DFT results

Task: estimate the r2SCAN+rVV10 result for a cluster of 4 Co atoms on the bare ZrN(100) surface (lowest-energy flat-lying configuration).
Answer: minimum Co–Co distance within the cluster 2.41 Å, distance to the nearest surface N atom 1.92 Å, sum of the Bader charges of the cluster atoms -0.55 e, net spin magnetization of the cluster by Hirshfeld partitioning 6.8 Bohr magnetons and cluster–support adhesion energy, E_adh (gas-phase cluster fixed in the adsorbed geometry as reference, positive for binding) 7.61 eV

Q: What does r2SCAN+rVV10 give for Co_5/O-TiN(111) (full O layer on the next N sites) (most stable three-dimensional or standing geometry) (remark: an idealized termination)?
A: The minimum Co–Co distance within the cluster is 2.27 Å, the distance to the nearest surface O atom is 1.99 Å, the sum of the Bader charges of the cluster atoms is 2.24 e, the net spin magnetization of the cluster by Hirshfeld partitioning is 9.9 Bohr magnetons and the cluster–support adhesion energy, E_adh (gas-phase cluster fixed in the adsorbed geometry as reference, positive for binding) is 5.03 eV.

Q: What does PBEsol give for a supported Co_3 cluster on bare θ-TaN(0001), Ta-terminated (lowest-energy flat-lying configuration) (remark: its magnetic state differs between methods)?
A: The minimum Co–Co distance within the cluster is 2.79 Å, the distance to the nearest surface Ta atom is 2.38 Å, the sum of the Bader charges of the cluster atoms is -1.69 e, the net spin magnetization of the cluster by Hirshfeld partitioning is 0.1 Bohr magnetons and the cluster–support adhesion energy, E_adh (gas-phase cluster fixed in the adsorbed geometry as reference, positive for binding) is 13.71 eV.

Q: What does PBEsol give for a cluster of 5 Co atoms on the bare RuO₂(110) surface (most stable three-dimensional or standing geometry) (remark: the slab's magnetism may be an artefact)?
A: The minimum Co–Co distance within the cluster is 2.21 Å, the distance to the nearest surface O atom is 1.84 Å, the sum of the Bader charges of the cluster atoms is 2.04 e, the net spin magnetization of the cluster by Hirshfeld partitioning is 9.7 Bohr magnetons and the cluster–support adhesion energy, E_adh (gas-phase cluster fixed in the adsorbed geometry as reference, positive for binding) is 10.20 eV.